Computed values

PBEsol gives tetragonal Cr5Ir (space group P4/mmm, #123) a magnetic moment of 0.07 μB per atom.
PBEsol+DMFT predicts that the (001) surface plane of tetragonal Ta3Mo (space group P4/nmm, #129) (13.0 Å slab) has a largest local d moment surviving at long times in the paramagnet of 0.029 μB, a highest instantaneous on-site magnetic moment of the d electrons of 1.694 μB and a ratio of the quasiparticle effective mass to the band mass of 1.014.
LDA predicts that a (010) thin film of silver(II,III) oxide (Ag3O4) (ca. 9 Å thick, outermost oxygen exchanged for nitrogen) has a work function φ of 5.87 eV.
TASK predicts that perovskite erbium manganite has a highest spin magnetic moment among all atomic sites of 3.817 μB.